Formula; Space group; Method; Result
hexagonal germanium selenide; -; r²SCAN+rVV10; "single-crystal elastic constant C11 117 GPa; single-crystal elastic constant C12 32.9 GPa; single-crystal elastic constant C13 9.8 GPa; single-crystal elastic constant C33 30.6 GPa; single-crystal elastic constant C44 11.1 GPa"
Ag2 Al1 Ga1 Sc4; R3̄m; r2SCAN; "single-crystal elastic constant C11 154 GPa; single-crystal elastic constant C12 62.1 GPa; single-crystal elastic constant C13 46.0 GPa; single-crystal elastic constant C33 167 GPa; single-crystal elastic constant C44 35.7 GPa; single-crystal elastic constant C14 -13.5 GPa"
Ba1 Ca5 Zn6; Cmmm; r2SCAN; "single-crystal elastic constant C44 21.8 GPa; single-crystal elastic constant C55 22.9 GPa; single-crystal elastic constant C66 13.2 GPa"
Ag1 O1 Te1 Y1; P4/nmm; r2SCAN; "single-crystal elastic constant C11 150 GPa; single-crystal elastic constant C12 53.3 GPa; single-crystal elastic constant C13 46.8 GPa; single-crystal elastic constant C33 109 GPa; single-crystal elastic constant C44 28.1 GPa; single-crystal elastic constant C66 50.2 GPa"